Calculated properties

formula  case  functional  remark  result
clean Si(100)-p(2×2) with buckled dimers  band of the Hf-Cl stretch of Cl bonded to Hf (mixed with the motion of the slab's own bonds; the lower in wavenumber of 2 such; one mode per cell) at the reacting site after the step HfCl4 → HfCl3* + Cl*, 1.2 nm² per periodic cell  r²SCAN+rVV10  the product may have lower forms; less sure, as it couples to atoms that were held  harmonic frequency ω 326 cm-1
a-SiO2 terminated by OH at an areal density of 4.1 nm⁻²  band of the O-H stretch of hydrogen-bonded OH bonded to Si (the 3rd highest in wavenumber of 3 such; one mode per cell) at the reacting site before the step O-H* + SiMe3Cl → O-SiMe3* + HCl, 1.5 nm² per periodic cell  r²SCAN+rVV10  such values missed their lab check in r2SCAN+rVV10; one small patch, and a learned potential made the glass  harmonic frequency ω 3512 cm-1; harmonic vibrational frequency upon H-to-D isotopic substitution 2563 cm-1